[r2SCAN+rVV10 shifted to the HSE06 gap] RbYCuCl5 [C2/c, monoclinic]: n∞ = 1.73, high-frequency dielectric constant ε∞ = 2.99, optical constant n at 589 nm = 1.76, static electronic birefringence = 0.043, Δn(589 nm) = 0.054, Abbe coefficient = 28
[DFT-r2SCAN] La3Ru2Sn3 [C2/m, monoclinic]: plasma frequency = 2.86 eV, RMS Fermi velocity = 3.73 ×10⁵ m/s, ρ0λ product = 24.1 ×10⁻¹⁶ Ω m², minimum plasma energy ħω_p = 2.32 eV, maximum plasma energy ħω_p = 3.17 eV, ρλ along the most favorable axis = 19.9 ×10⁻¹⁶ Ω m²